First-principles data

r2SCAN+rVV10 run on polar o-phase (Pca21) ZrO2 (100) film with 6 layers of metal ions and vacuum on both sides, polar axis c, 1×2 cell, bare, doped with 1 N for O and 1 F for O per 51 Å² cell, dopants in the second cation layer (remark: not checked against measurements; the doped film is only metastable) finished: solution energy (taking up HF and NH3 and giving off H2O) = 1.799 eV per N, change on doping in the vacuum-level step (face near the dopants minus far face) = -0.33 eV